First-principles data

Q: What does r²SCAN give for hexagonal intermetallic Ga2Sn [No. 194]?
A: The optical reflectivity R at 450 nm is 93 %, the optical reflectivity R at 550 nm is 93 %, the optical reflectivity R at 633 nm is 93 % and the optical reflectivity R at 650 nm is 93 %.

Task: estimate the r²SCAN result for monoclinic intermetallic Mg8Rh2Pt [No. 12].
Answer: optical reflectivity R at 450 nm 56 %, optical reflectivity R at 550 nm 56 %, optical reflectivity R at 633 nm 60 % and optical reflectivity R at 650 nm 61 %

Task: estimate the r²SCAN result for tetragonal intermetallic CaY3Mg4 [No. 123].
Answer: optical reflectivity R at 450 nm 51 %, optical reflectivity R at 550 nm 52 %, optical reflectivity R at 633 nm 53 % and optical reflectivity R at 650 nm 53 %

Task: estimate the r²SCAN result for hexagonal intermetallic YScPt4Al2 [No. 187].
Answer: optical reflectivity R at 450 nm 44 %, optical reflectivity R at 550 nm 46 %, optical reflectivity R at 633 nm 53 % and optical reflectivity R at 650 nm 54 %

Q: What does r²SCAN give for hexagonal strontium lanthanum germanide SrLa2Ge6 [No. 191]?
A: The optical reflectivity R at 450 nm is 54 %, the optical reflectivity R at 550 nm is 57 %, the optical reflectivity R at 633 nm is 58 % and the optical reflectivity R at 650 nm is 59 %.

Q: What does r²SCAN+rVV10 give for tetragonal lanthanum iridium indium telluride LaIrIn2Te [No. 123]?
A: The optical reflectivity R at 450 nm is 41 %, the optical reflectivity R at 550 nm is 41 %, the optical reflectivity R at 633 nm is 39 % and the optical reflectivity R at 650 nm is 38 %.

Q: What does r²SCAN give for BaNi5Ge3 [Cmcm]?
A: The optical reflectivity R at 450 nm is 49 %, the optical reflectivity R at 550 nm is 53 %, the optical reflectivity R at 633 nm is 59 % and the optical reflectivity R at 650 nm is 60 %.

Q: What does r²SCAN+rVV10 give for tetragonal AsAuTe2 [No. 123]?
A: The optical reflectivity R at 450 nm is 76 %, the optical reflectivity R at 550 nm is 80 %, the optical reflectivity R at 633 nm is 77 % and the optical reflectivity R at 650 nm is 77 %.

Q: What does r²SCAN give for orthorhombic intermetallic Sc2Pd7Au3 [No. 69]?
A: The optical reflectivity R at 450 nm is 54 %, the optical reflectivity R at 550 nm is 53 %, the optical reflectivity R at 633 nm is 56 % and the optical reflectivity R at 650 nm is 57 %.

Q: What does r²SCAN give for Ta4NiRh [I422]?
A: The optical reflectivity R at 450 nm is 57 %, the optical reflectivity R at 550 nm is 59 %, the optical reflectivity R at 633 nm is 61 % and the optical reflectivity R at 650 nm is 62 %.

Task: estimate the r²SCAN result for RhNb4S8 [P63/mmc].
Answer: optical reflectivity R at 450 nm 40 %, optical reflectivity R at 550 nm 34 %, optical reflectivity R at 633 nm 37 % and optical reflectivity R at 650 nm 37 %

Task: estimate the r²SCAN result for tetragonal intermetallic SrCu2Sn2 [No. 139].
Answer: optical reflectivity R at 450 nm 53 %, optical reflectivity R at 550 nm 44 %, optical reflectivity R at 633 nm 38 % and optical reflectivity R at 650 nm 37 %

Task: estimate the r²SCAN result for monoclinic copper nickel telluride CuNiTe4 [No. 12].
Answer: optical reflectivity R at 450 nm 62 %, optical reflectivity R at 550 nm 70 %, optical reflectivity R at 633 nm 73 % and optical reflectivity R at 650 nm 73 %

Q: What does r²SCAN give for La3ZrAl8 [R3m]?
A: The optical reflectivity R at 450 nm is 60 %, the optical reflectivity R at 550 nm is 61 %, the optical reflectivity R at 633 nm is 59 % and the optical reflectivity R at 650 nm is 59 %.

Task: estimate the r²SCAN result for tetragonal intermetallic Rh4Ir [No. 87].
Answer: optical reflectivity R at 450 nm 77 %, optical reflectivity R at 550 nm 82 %, optical reflectivity R at 633 nm 81 % and optical reflectivity R at 650 nm 81 %

Q: What does r²SCAN give for tetragonal lithium germanide LiGe [No. 88]?
A: The optical reflectivity R at 450 nm is 49 %, the optical reflectivity R at 550 nm is 51 %, the optical reflectivity R at 633 nm is 51 % and the optical reflectivity R at 650 nm is 50 %.